Simulation summary

ZrTiAs2Te2 in Imm2, No. 44 | mTASK | N(E) within ~0.4 eV of E_F 0.185 states/eV per atom
SrCa2MgAu4 in R-3m, No. 166 | PBEsol | lowest q = 0 optical phonon frequency ν_opt (minus sign if imaginary) 30.60 cm-1
MgB2C2 in Pnnm, No. 58, neutral missing C atom (V_C), 60-atom cell | HSE06 | computed widest band gap in the vicinity of the Fermi level 1.200 eV | computed energy separation between the highest filled and lowest empty states 0.230 eV
Ba2MgAu4Ge3 in C222, No. 21 | PBEsol | N(E) within ~0.4 eV of E_F 0.442 states/eV per atom
chalcopyrite copper aluminium diselenide, P incorporated on the Cu sublattice (P_Cu), 1 in 10 | PET-OMat-S+D3(BJ) (machine-learned potential) | substitutional energy 2.5 eV
BaRuIn3 in Pm-3m, No. 221, neutral missing In atom (V_In), 40-atom cell, from the pure elements | PBEsol | defect formation enthalpy ΔH_f 2.3 eV
Sc3Ga3Al2N8 in Cmm2, No. 35, Cd incorporated on the Al sublattice (Cd_Al) (site 2 of 2), 1 in 4 | mTASK | net spin magnetisation per cell 1 μB | largest local spin magnetic moment μ_spin 0.272 μB
Pd13Si2 in P-1, No. 2 | r2SCAN+SOC | N(E) within ~0.4 eV of E_F 0.763 states/eV per atom
Hf2ZrVN4 in R3m, Sc substituting for Hf (site 2 of 2), 1 in 8 | PET-OMat-S (machine-learned potential) (remark: doubtful: the cells may differ in a second way, such as a distortion that only some of them made, so their differences needn't come from the stated change) | substitutional energy -0.7 eV
RhSn2 in I4/mcm, No. 140, Nb incorporated on the Rh sublattice (Nb_Rh), 1 in 8 | MS1 (remark: doubtful: it includes the strain energy of another functional's geometry) | substitutional energy 1.3 eV
CrCdO6I in P312, No. 149 | r2SCAN (remark: not the ground state) | computed widest band gap in the vicinity of the Fermi level 0.840 eV | computed energy separation between the highest filled and lowest empty states 0.840 eV
Ti3VN4 in Pm-3m, No. 221 | SevenNet-l3i5 (machine-learned potential) | K_0 272 GPa
BaRuIrGe2 in I-4m2, (100) surface, 8.5 Å film | HSE06 (remark: doubtful: it includes the strain energy of another functional's geometry) | surface energy per unit area 1.4 J/m²
Rb2AgBr3 in Pnma, No. 62, Pb incorporated on the Ag sublattice (Pb_Ag), 1 in 8 | HSE06 | computed widest band gap in the vicinity of the Fermi level 2.597 eV | computed energy separation between the highest filled and lowest empty states 1.357 eV | net spin magnetisation per cell 1 μB | largest local spin magnetic moment μ_spin 0.348 μB
La2PdCu(010) slab in Amm2, No. 38, 5.9 Å film | vdW-DF2 (remark: doubtful: it includes the strain energy of another functional's geometry) | surface energy per unit area 0.8 J/m²
Ni5Au in Cmmm, No. 65 | PBEsol | volume per atom 12 Å³ per atom
Sr5Sn2, (001) film, about 8 Å thick, with In for the outermost Sn | HSE06 | computed E_g 0.0 eV
ZrTi2VN4(11-20) slab in R-3m, No. 166, 4.5 Å film | HISS (remark: doubtful: it includes the strain energy of another functional's geometry) | surface energy per unit area 2.8 J/m²
In7GaTe8 in C2, No. 5, neutral Ga self-interstitial (Ga_i), 32-atom cell | PBEsol | maximum displacement of a host atom from its unrelaxed position 1.127 angstrom
Hg2SeTe in Pmn21, (100) surface, 6.7 Å film | HSE12 | conduction band minimum below the vacuum level 4.1 eV
Cs2ZnF5 in P4/mmm, No. 123, neutral missing Cs atom (V_Cs), 32-atom cell, from the pure elements | r2SCAN | defect formation enthalpy ΔH_f 7.0 eV
Bi2Sb4SeTe8, isolated sheet | HISS (remark: doubtful) | E_vac − E_VBM 5.6 eV
In3Ga2As2Sb3(11-20) slab in R3m, No. 160, 6.6 Å film | SOGGA | computed direct band gap 0.487 eV
In2GaAsSb2(100) slab in I-4m2, No. 119, 4.4 Å film | mBEEF (remark: doubtful: it includes the strain energy of another functional's geometry) | surface energy per unit area 0.4 J/m²
ScHfN2 in P63/mmc, No. 194, neutral Sc antisite on the Hf site (Sc_Hf), 32-atom cell | r2SCAN | mean outward NN displacement Δr around the defect 0.017 angstrom | maximum displacement of a host atom from its unrelaxed position 0.018 angstrom
melilite-type Sr2CuSi2O7, K incorporated on the Sr sublattice (K_Sr), 1 in 8 | N12 | net spin magnetisation per cell 4.954 μB | largest local spin magnetic moment μ_spin 0.666 μB
HfZn3Ga3 in R-3m, No. 166 | HSEsol | C33 161.8 GPa | C44 37.87 GPa | Poisson's ratio from the Hill-averaged bulk and shear moduli 0.248
Ba3Mg3Cu2Au in P-6, No. 174 | r2SCAN | N(E) within ~0.4 eV of E_F 0.669 states/eV per atom | BaMgAu–BaMgCu mixing energy (P-62m endmembers as reference) -0.623 meV/atom
Rh5NiS8 in I-4m2, neutral Ni-on-S antisite (next to 1 Ni and 3 Rh), 28-atom cell | MS-PBEl | N(E) within ~0.4 eV of E_F 0.623 states/eV per atom
InAlSb2(100) slab in P-4m2, No. 115, 6.7 Å film | HSE06 | conduction band minimum below the vacuum level 4.5 eV
rhombohedral molybdenum disulphide | GLLB-SC | m_e* 0.66 mₑ; vs experiment: MoS2 (P63/mmc): electron mass 0.85 m_e (approximate, electron-doped surface layer, density of order 1e13 cm-2, ARPES)
Pt6Ge3Si in C2/m, No. 12, neutral Pt antisite on the Ge site (Pt_Ge) (8-fold site), 30-atom cell | HSE06 | N(E) within ~0.4 eV of E_F 0.261 states/eV per atom